First-principles data

According to DFT-PBEsol, B1 In3 N2 P2 (P3m1, no. 156) has a density of states within about 0.2 eV of the Fermi level of 0.108 states/eV per atom.
At the TASK level, Al6 As3 In2 Sb5 (P3m1, no. 156) (-1% biaxial strain in the (0001) plane) shows a median energy of the optical transitions of 4.928 eV.
At the DFT-PBEsol level, Mg5PrY2 (I4/mmm) shows a volume of 26 Å³ per atom.
At the DFT-r2SCAN level, Al1 B1 Ga1 Sb3 (Cm, no. 8) shows a density of 5.190 g/cm³, a mean distance to the nearest neighbour of 2.424 Å, a lattice constant a of 13.76 Å, a lattice constant b of 4.112 Å, a lattice constant c of 5.921 Å and a β of the conventional cell of 115.4 °.
At the HISS level, Co3In2B2 (Cmmm) shows a calculated band gap of 0.0 eV.
At the DFT-PBEsol level, Co1 Ir1 Si1 (P4/nmm, no. 129) shows a density of states within about 0.2 eV of the Fermi level of 1.182 states/eV per atom.
At the DFT-PBEsol level, Ag2 C3 S3 (P1̄, no. 2) shows a density of 4.226 g/cm³, a mean distance to the nearest neighbour of 1.789 Å, a lattice constant a of 4.243 Å, a lattice constant b of 8.485 Å, a lattice constant c of 8.627 Å and a mean distance from the Ag site to its first shell of neighbours of 2.452 Å.
According to DFT (LDA), C1 Si1 (P3m1, no. 156) has a shear modulus (Hill average) of 178.8 GPa, a Young's modulus (Hill average) of 421.1 GPa, an elastic constant C11 of 508.4 GPa, an elastic constant C12 of 101.1 GPa and an elastic constant C13 of 46.59 GPa. As measured, C1 Si1 (phase not stated) has a shear modulus of 174 GPa (ceramic, reaction bonded, density 3210 kg/m3). As measured, C1 Si1 (α, P63mc) has a Young's modulus of 410 GPa (ceramic of density 3.10 g/cm3).